Computed values

## Zr5Si4 in R-3m, rhombohedral, under biaxial strain of +1.5% in the (0001) plane
SG4 results
density of states N(E) averaged over approximately E_F ± 0.2 eV: 0.379 states/eV per atom
average in-plane stress (σ_xx + σ_yy)/2 (tensile > 0): 0.968 GPa

## FeMnSi2 in P21, monoclinic
DFT (PBEsol) results
density of states N(E) averaged over approximately E_F ± 0.2 eV: 0.762 states/eV per atom
spin polarization near E_F: -32.20 %
largest local spin magnetic moment μ_spin: 0.632 μ_B

## Ru7Ti2 in Fmmm, orthorhombic
optB88-vdW results
density of states N(E) averaged over approximately E_F ± 0.2 eV: 1.280 states/eV per atom

## 2H-tantalum diselenide in P63/mmc, hexagonal, +2.4% [1-100] uniaxial strain, lateral dimensions fixed
r²SCAN+D3(BJ) results
density of states N(E) averaged over approximately E_F ± 0.2 eV: 0.797 states/eV per atom
E(ε) − E(0): 6.454 meV atom⁻¹
σ (uniaxial, tension positive): 3.836 GPa

## GaTa2 in I4/mmm, tetragonal, at the lattice parameters of Ta2Cd
DFT (PBEsol) results
density of states N(E) averaged over approximately E_F ± 0.2 eV: 0.957 states/eV per atom
mean magnitude of the group velocity on the Fermi surface: 3.157 10⁵ m/s
elastic stiffness c11: 139.8 GPa
elastic stiffness c12: 156.3 GPa
elastic stiffness c13: 62.42 GPa
elastic stiffness c33: 121.4 GPa

## In5GeS4 in I4/m, tetragonal
DFT (LDA) results
density of states N(E) averaged over approximately E_F ± 0.2 eV: 0.258 states/eV per atom

## SrPd2SnP in I4mm
vdW-DF3-opt1 results
density of states N(E) averaged over approximately E_F ± 0.2 eV: 0.460 states/eV per atom

## CaNiSn in P4/nmm, +2% uniaxial strain along [001]
hybrid DFT (HSE06) results
density of states N(E) averaged over approximately E_F ± 0.2 eV: 0.516 states/eV per atom

## Sc5P4S in I4/mmm, tetragonal
DFT (PBEsol) results
density of states N(E) averaged over approximately E_F ± 0.2 eV: 0.202 states/eV per atom
G_VRH: 70.38 GPa
Hill-averaged Young's modulus: 172.7 GPa
elastic stiffness c11: 193.4 GPa
elastic stiffness c12: 88.68 GPa
elastic stiffness c13: 34.10 GPa

## GaAu2Mg in P63/mmc, hexagonal, under biaxial strain of +0.5% in the (11-20) plane
DFT (PBEsol) results
density of states N(E) averaged over approximately E_F ± 0.2 eV: 0.219 states/eV per atom
E(ε) − E(0): 0.324 meV atom⁻¹
average in-plane stress (σ_xx + σ_yy)/2 (tensile > 0): 0.710 GPa

## cubic Laves phase W2Hf, at the lattice parameters of TaW2
DFT (PBEsol) results
density of states N(E) averaged over approximately E_F ± 0.2 eV: 0.410 states/eV per atom
G_VRH: 110.4 GPa
Hill-averaged Young's modulus: 293.1 GPa
elastic stiffness c11: 411.6 GPa
elastic stiffness c12: 220.3 GPa
elastic stiffness c44: 121.4 GPa

## Pb3Pd2RuMg3 in P-62m, hexagonal, at the lattice parameters of Mg3RuPd2Sn3
DFT (r2SCAN) results
density of states N(E) averaged over approximately E_F ± 0.2 eV: 0.420 states/eV per atom

## NiCe in Cmcm, orthorhombic, +1% [010] uniaxial strain, lateral dimensions fixed
hybrid DFT (HSE06) results
density of states N(E) averaged over approximately E_F ± 0.2 eV: 0.718 states/eV per atom
mean magnitude of the group velocity on the Fermi surface: 2.937 10⁵ m/s

## AuMo in Pm-3m, cubic
DFT (r2SCAN) results
density of states N(E) averaged over approximately E_F ± 0.2 eV: 1.451 states/eV per atom
mean magnitude of the group velocity on the Fermi surface: 3.683 10⁵ m/s

## GaPd6Ba2As in R-3m, rhombohedral, uniaxial [0001] strain of -0.5%
AM05 results
remark: doubtful: the average over energy may be far from the value at the Fermi level itself, and can even change the other way
density of states N(E) averaged over approximately E_F ± 0.2 eV: 0.307 states/eV per atom

## Ti3Sb in Cmcm
hybrid DFT (HSE06) results
density of states N(E) averaged over approximately E_F ± 0.2 eV: 0.717 states/eV per atom

## ZnNbF6 in Fm-3m, -1.5% biaxial strain in the (001) plane, other dimensions held
DFT (PBEsol) results
remark: doubtful: the average over energy may be far from the value at the Fermi level itself, and can even change the other way
density of states N(E) averaged over approximately E_F ± 0.2 eV: 1.795 states/eV per atom

## TaNbInGe in P-3m1
hybrid DFT (HSE06) results
remark: doubtful: it relaxed to a cell whose proportions differ from the given one's by over 8%
density of states N(E) averaged over approximately E_F ± 0.2 eV: 0.555 states/eV per atom
G_VRH: 36.11 GPa
Hill-averaged Young's modulus: 98.58 GPa
elastic stiffness c11: 146.9 GPa
elastic stiffness c12: 98.24 GPa
elastic stiffness c13: 138.6 GPa

## AuRuMn2Sb2 in P-4m2, tetragonal
DFT (LDA) results
density of states N(E) averaged over approximately E_F ± 0.2 eV: 0.417 states/eV per atom
spin polarization near E_F: 93.36 %
largest local spin magnetic moment μ_spin: 3.382 μ_B

## Fe2NbZr3 in P4/mmm, tetragonal, at the lattice parameters of Ti3NbFe2
HISS results
density of states N(E) averaged over approximately E_F ± 0.2 eV: 0.338 states/eV per atom

## Al2Cr3HfC2 in P3m1, trigonal
AM05 results
density of states N(E) averaged over approximately E_F ± 0.2 eV: 0.650 states/eV per atom

## FeHfBC in P4/nmm, tetragonal, under biaxial strain of +1.5% in the (001) plane
DFT (LDA) results
remark: not the ground state
density of states N(E) averaged over approximately E_F ± 0.2 eV: 0.406 states/eV per atom
spin polarization near E_F: -46.18 %
largest local spin magnetic moment μ_spin: 1.243 μ_B

## AlCuCoRu in P4mm, tetragonal
MVS results
density of states N(E) averaged over approximately E_F ± 0.2 eV: 0.846 states/eV per atom
mean magnitude of the group velocity on the Fermi surface: 3.172 10⁵ m/s
spin polarization near E_F: -69.50 %
largest local spin magnetic moment μ_spin: 1.467 μ_B

## Pb2SiC in R3m, at 1 GPa
DFT (PBEsol) results
density of states N(E) averaged over approximately E_F ± 0.2 eV: 0.304 states/eV per atom